HSE12 gives Nb5VW4(110) surface [P4/mmm, No. 123] (9.0 Å thick layer) a work function of 4.76 eV.
r2SCAN gives Cu substituting for Ni in Ni2In3 [P-3m1, No. 164] (1 in every 12 substituted) a substitution energy of 0.36 eV.
MACE-MPA-0 (machine-learned potential) predicts that the (001) surface of V2WSi6 [C222] (12.7 Å film) has a surface energy of 1.86 J/m².
optB86b-vdW predicts that Zn2OS [I-42d] has a hole mass (harmonic mean over directions) of 0.417 m_e.
r2SCAN+SOC predicts that Ag substituting for In in Pt7In [Fm-3m, No. 225] (1 in every 4 substituted) (remark: doubtful: it includes the strain energy of another functional's geometry) has a substitution energy of 1.37 eV.
PBEsol predicts that a neutral Gd-on-Mn antisite defect in GdV4Mn3O12 [Im-3, No. 204] (simulation box of 40 atoms) has a density of states within about 0.4 eV of the Fermi level of 0.762 states/eV per atom, a spin polarisation near the Fermi level of 5.50 %, a net spin moment of the cell of 54.7 μB and a largest spin moment on one atom of 6.875 μB.
r2SCAN predicts that the (100) surface of Sc5In2Al [I4/mmm] (8.9 Å film) has a surface energy of 1.15 J/m².
r2SCAN+rVV10 gives a 2D sheet of TiMnS4 [P2/m, No. 10] (2L) a mean distance to the nearest neighbour of 2.360 Å, a height between the outermost atoms of 8.700 Å and a mean spacing of the layers of 5.900 Å.
r2SCAN predicts that ZnCd4SeSTe3 [Cm, No. 8] has a calculated band gap of 0.74 eV.
SOGGA gives In substituting for Au in YNiAu [P2_1/c, No. 14] (1 in every 8 substituted) (remark: doubtful: it includes the strain energy of another functional's geometry) a substitution energy of 0.33 eV.
LDA gives Si substituting for Sb in Zr6VSb2 [P31m, No. 157] (1 in every 6 substituted) (remark: doubtful: it includes the strain energy of another functional's geometry) a substitution energy of 0.17 eV.
r2SCAN gives Y5CuIn4 [P4/mmm] a formation energy of -0.55 eV per atom.
HSE06 gives Se substituting for Te in CuSbTe [P2_13, No. 198] (1 in every 8 substituted) a density of states within about 0.4 eV of the Fermi level of 0.438 states/eV per atom.
HSE06 predicts that Bi substituting for Pb (site 4 of 4) in MgPb4S2Se3 [Cm] (1 in 12) has a substitution energy of 1.27 eV.
PBEsol gives Nb4GaSb2(101) surface [I4/mcm, No. 140] (6.7 Å thick layer) a surface energy of 1.95 J/m².
optPBE-vdW gives Ru5Ir6Co(001) surface [Immm, No. 71] (17.0 Å thick layer) (remark: doubtful) a magnetic moment of 0.05 μB per atom.